First-principles data

PBEsol run on metallic silver (Fm-3m), Co on Ag's site at the 1/2⟨110⟩ edge dislocation, slip vector 1/2⟨110⟩ on (111), line sense along ⟨112⟩, one defect per 9.9 Å of dislocation length finished: distance from Co to its nearest atom (in the bulk) = 2.81 Å, Löwdin charge of Co (in the bulk) = 0.15 e, Hirshfeld moment of Co (in the bulk) = 1.69 μB